Calculated properties

La8Mg2Al [C2/m] was studied in DFT (r2SCAN), where its C46 equals 11.4 GPa.
Within DFT (r2SCAN), Sc2PtSi [P2_1/m] is found to have a C46 of 3.6 GPa.
La4C2N5 [C2/m] was studied in DFT (r2SCAN), where its C46 equals 3.9 GPa.
Within DFT (r2SCAN), La4RuSi [C2/c] is found to have a C44 of 24.3 GPa, a C55 of 22.4 GPa, a C66 of 14.3 GPa, a C15 of 15.1 GPa, a C25 of 2.8 GPa and a C35 of 1.5 GPa.
Hf3NiAl3Ge2 [P-62m] was studied in DFT (r2SCAN), where its C11 equals 209 GPa, its C12 equals 114 GPa, its C13 equals 89.5 GPa, its C33 equals 241 GPa and its C44 equals 103 GPa.
Within r²SCAN+rVV10, Sr2Sb2O2Te3 [C2/m] is found to have a C44 of 20.5 GPa, a C55 of 30.1 GPa, a C66 of 11.8 GPa, a C15 of 5.5 GPa, a C25 of 6.1 GPa and a C35 of 7.1 GPa.
Within DFT (r2SCAN), Ca3IrSi3 [Cmcm] is found to have a C44 of 55.2 GPa, a C55 of 76.7 GPa and a C66 of 30.7 GPa.
CaAu2Al3 [C2/m] was studied in DFT (r2SCAN), where its C46 equals -1.2 GPa.